Computed values

Within HSE06, RbScS2 (R-3m) is found to have a calculated min. direct gap of 3.700 eV.
Within HSE06, a (100) slab of Y2RhSn (No. 11) (d_slab = 5.8 Å) (remark: doubtful: it includes the strain energy of another functional's geometry) is found to have a surface energy per unit area of 1.07 J m⁻².
Within r2SCAN, a sheet of CaFAt is found to have an ionisation energy of 6.04 eV.
Within HSE12s, LaFeSi2 (No. 63) is found to have a calculated band gap of 0.00 eV.